Computed values

1. stepped Si(001)-2x1:H surface, SB steps, no rebonding at the edge, reaction BCl3(g) + H* → BCl2* + HCl(g) (exchange with a surface group; the two bonds swap partners) at a surface Si atom at a step's edge, 4.73 nm² surface cell: transition-state theory on r2SCAN+rVV10 (remark: not checked against measurements) log10[k(800 °C)/s⁻¹], starting from the adsorbed state 3.1
2. clean Ru(0001), C atom (bonded to 2 H, O and C) of intact adsorbed BuOH, adsorbed at a surface density of 0.99 × 10¹⁴ per cm²: RPBE ΔSCF on r2SCAN+rVV10 geometries (remark: not checked against measurements) core-level C 1s binding-energy shift (relative to C bonded to 2 H, O and C in gaseous BuOH, after adding the adsorbate-free surface's work function) -0.81 eV